Simulation summary

rhodium metal in Fm-3m, (210) slab, non-reconstructed, misoriented from the (110) plane by RPBE on rescaled PBEsol geometries (remark: not checked against measurements) => WF 4.42 eV [experiment: Rh (fcc, Fm-3m): work function 4.98 eV (298 K)]
molybdenum disilicide in I4/mmm, (001) cleavage with Nb replacing Mo atoms at the fracture plane, C11b structure, 2.44 Nb per nm² or 1 per 4 primitive cells of the plane, charge-neutral cell, cleaved between atomic planes 1.33 Å apart, Si-terminated on both sides, Nb at the relaxed surface after cleavage by r2SCAN meta-GGA => WF (of the face with Nb) 4.38 eV
platinum in Fm-3m, (331) slab, non-reconstructed, misoriented from the (111) plane by r²SCAN+rVV10 on rescaled PBEsol geometries (remark: not checked against measurements) => WF 5.43 eV [experiment: work function 5.12 eV (single crystal, (331) face, field emission)]
RhSi in P213, (100) surface, B20 structure, 18.7 Å slab, relaxed in the 1×1 cell, cut between atomic planes 1.43 Å apart, with Rh and Si outermost on both sides by r2SCAN meta-GGA => WF 4.54 eV
iridium in Fm-3m, (110) slab, slab thickness 16.3 Å, stepped termination, in-plane cell 2.72 Å × 7.69 Å by r2SCAN meta-GGA (remark: r2SCAN probably overstates the clean faces' magnetism) => WF 5.17 eV [experiment: Ir (fcc, Fm-3m): work function 5.42 eV (single crystal, (110) face, field emission retarding potential)]
titanium nitride in Fm-3m, (112) slab, unreconstructed step vicinal to Ti-terminated (111), second-lowest-energy edge termination in PBEsol at midway chemical potentials, least-coordinated atom Ti with 3 neighbours, 0.33 excess N per step period relative to bulk and terraces by r²SCAN+rVV10 on rescaled PBEsol geometries (remark: not checked against measurements; run without spin, though a magnetic state lies lower) => WF 4.04 eV [experiment: TiN (Fm-3m): work function 4.7 eV]
cobalt in P63/mmc, (20-23) slab, miscut from (10-11), no reconstruction, short first interlayer spacing on the terrace, lowest-energy step-edge termination (PBEsol), minimum coordination number 7 at Co by r²SCAN+rVV10 on rescaled PBEsol geometries (remark: not checked against measurements) => WF 4.69 eV [experiment: Co (phase not stated): work function 5 eV (clean surface in vacuum)]
nickel in Fm-3m, (335) slab, non-reconstructed, misoriented from the (111) plane by RPBE on rescaled PBEsol geometries (remark: not checked against measurements) => WF 4.62 eV [experiment: Ni (fcc, Fm-3m): work function 5.15 eV]